Simulation summary

Q: What does DFT-HSE06 give for monoclinic YBS₃ [No. 12] (+0.75% (001) biaxial strain) (remark: without LO-TO splitting)?
A: The highest optical phonon frequency at Γ is 702 cm-1.